Simulation summary

formula	space group	case	functional	remark	result
scandium monogermanide	P21/m, monoclinic	-	SOGGA	-	theoretical band gap 0.00 eV
Ba8Sb5Te	I-4, tetragonal	neutral N interstitial, 28-atom cell	HSE06	-	DOS within ~0.4 eV of E_F 0.553 states/eV per atom
BaMg6Ag2 intermetallic	P4/mmm, tetragonal	-	r2SCAN-L	doubtful: it includes the strain energy of another functional's geometry	formation energy from the elements -0.12 eV atom⁻¹
YSc2Ir3 intermetallic	P4/mmm, tetragonal	(110) surface, 4.6 Å film	MGGAC	doubtful	DOS within ~0.2 eV of E_F 0.355 states/eV per atom
CuLi4NCl2	Immm, orthorhombic	(100) surface, 9.0 Å film	r²SCAN	-	electron work function 3.09 eV
Al8As3PSb4	C2	-	SevenNet-0 (machine-learned potential)	-	formation energy from the elements -0.34 eV atom⁻¹
In3LaY2Ga3	Amm2	-	rVV10	-	DOS within ~0.4 eV of E_F 0.584 states/eV per atom
lanthanum cobalt nickel silicide La2Co3NiSi4	P-4m2, tetragonal	neutral Co vacancy (site 3 of 3), 30-atom cell	PBEsol	-	DOS within ~0.4 eV of E_F 0.801 states/eV per atom; spin polarization near the Fermi level 1.21 %; cell spin magnetic moment 1.171 μ_B; highest spin moment of any atom 0.387 μ_B
Ni2Ge3O8	C2/m, monoclinic	(110) surface, 9.8 Å film	HSE06	-	CBM depth below vacuum 4.14 eV
La3Al2Sn2	Immm	(010) surface, 6.8 Å film	r²SCAN	-	surface energy per unit area 1.16 J/m2
YGe3	Cmcm	(100) surface, 8.0 Å film	HSE06	doubtful	DOS within ~0.2 eV of E_F 0.468 states/eV per atom
AgCu2Zn3	P4/mmm	(110) surface, 8.0 Å film	r2SCAN+SOC	-	surface energy per unit area 1.32 J/m2
PdZn3 intermetallic	Pm-3m, cubic	(111) surface, 6.6 Å film	r2SCAN+rVV10	doubtful	DOS within ~0.2 eV of E_F 0.413 states/eV per atom
Ag3Al intermetallic	C2/m, monoclinic	-	r²SCAN	-	DOS within ~0.2 eV of E_F 0.259 states/eV per atom
In2AlNAs2	I-4m2	(100) surface, 7.9 Å film	optPBE-vdW	doubtful: it includes the strain energy of another functional's geometry	surface energy per unit area 0.69 J/m2
scandium tungsten oxide Sc6WO12	R-3, rhombohedral	Na replacing Sc, 8.33% Na	r²SCAN	-	cell spin magnetic moment 2 μ_B; highest spin moment of any atom 0.482 μ_B
lanthanum aluminum germanide La8Al2Ge	C2/m, monoclinic	(100) surface, 8.8 Å film	r2SCAN+SOC	doubtful: it includes the strain energy of another functional's geometry	surface energy per unit area 0.96 J/m2
Zr2MoAu	P4/mmm	(110) surface, 7.2 Å film	PBEsol	-	electron work function 4.23 eV
RuIr3 intermetallic	P4/mmm, tetragonal	Au replacing Ir (next to 8 Ir and 4 Ru), 1 in 24	r2SCAN+rVV10	-	substitution energy 1.41 eV
mercury sulfide	P42/mnm, tetragonal	neutral S antisite on the Hg site, 32-atom cell, Hg-rich	r²SCAN	-	ΔE_f 2.59 eV
yttrium scandium indium nitride Y3Sc3In2N8	P2/m, monoclinic	-	mBEEF	-	electron band mass 0.36 m₀
MoNi7 intermetallic	P-6m2, hexagonal	-	r2SCAN+rVV10	-	DOS within ~0.4 eV of E_F 1.363 states/eV per atom
tantalum selenide Ta2Se3	P21/m, monoclinic	(010) surface, 8.4 Å film	r²SCAN	-	surface energy per unit area 0.89 J/m2
Hg3ZnS2Se2	Pmm2	As substituting for Se, 1 in 8	r²SCAN	-	a-axis lattice constant 4.123 Å; b-axis lattice constant 8.377 Å; unit-cell edge length c 5.976 Å; doped-site bond distance d_avg, averaged over the 4 nearest neighbours 2.504 Å; ΔV_atom/V_atom -0.370 %
titanium niobium nitride Ti4Nb3N7	C2/m, monoclinic	neutral N vacancy (site 1 of 4), 42-atom cell	PBEsol	-	DOS within ~0.4 eV of E_F 0.417 states/eV per atom
3R-silver gallium oxide	-	Ru replacing Ga, 1 in 7	PBEsol	-	substitution energy 3.22 eV
Fr2HCl	R-3m	neutral Fr interstitial, 28-atom cell	PBEsol	doubtful: the moment doesn't fit the electron count, so bands are partly filled on this k-mesh	cell spin magnetic moment 0.750 μ_B; highest spin moment of any atom 0.013 μ_B
platinum palladium silicide Pt2PdSi4	R-3m, rhombohedral	neutral Si vacancy (6-fold site), 28-atom cell	r²SCAN	-	avg. 1NN radial relaxation around the defect (+ outward, − inward) 0.118 Å; maximum host-atom displacement 0.184 Å
FePtCu2 intermetallic	I-4m2, tetragonal	-	PBEsol	-	second-order elastic constant C12 173.4 GPa; second-order elastic constant C13 175.3 GPa; second-order elastic constant C33 258.3 GPa; second-order elastic constant C44 97.02 GPa; highest spin moment of any atom 2.942 μ_B; isotropic Poisson ratio (VRH) 0.350
Sc2NO	C2/c	(110) surface, 9.5 Å film	BEEF-vdW	doubtful: it includes the strain energy of another functional's geometry	surface energy per unit area 1.75 J/m2
CdK2GeO4	I-4, tetragonal	-	SevenNet-0 (machine-learned potential)	doubtful: it relaxed to a cell whose proportions differ from the given one's by over 8%	second-order elastic constant C44 25.77 GPa; isotropic Poisson ratio (VRH) 0.351; longitudinal sound velocity v_l (polycrystalline) 4.036 km/s; isotropic aggregate V_S 1.932 km/s; θ_D^el 248.3 K
nickel mercury fluoride NiHgF6	R-3, rhombohedral	neutral Li interstitial, 32-atom cell	r2SCAN-L	-	cell spin magnetic moment 1 μ_B; highest spin moment of any atom 0.294 μ_B